nickel aluminum carbide Ni12Al4C in P4/mmm
functional: r2SCAN meta-GGA
average QTAIM atomic volume of Ni: 12.8 Å^3
average QTAIM atomic volume of Al: 5.7 Å^3
average QTAIM atomic volume of C: 7.2 Å^3

RaCuAmS3 in Cmcm
functional: r2SCAN meta-GGA
ρλ product along the least favorable axis: 423 ×10⁻¹⁶ Ω m²
current spin polarization: 100 %

lutetium gallium selenide LuGaSe2 in R-3m
functional: r²SCAN+rVV10
selenium 4p occupation number per atom: 4.6
VBM-referenced center of mass of the occupied Se 4p partial DOS: -3.80 eV

manganese tantalum selenide MnTa2Se5 in Cmcm
functional: r²SCAN+rVV10
ħω_p: 1.90 eV
root mean square (RMS) electron velocity on the Fermi surface: 3.46 ×10⁵ m/s
ρλ: 52.3 ×10⁻¹⁶ Ω m²
smallest principal plasma frequency: 0.59 eV
maximum plasma frequency: 2.68 eV
ρ0λ along the best axis: 28.3 ×10⁻¹⁶ Ω m²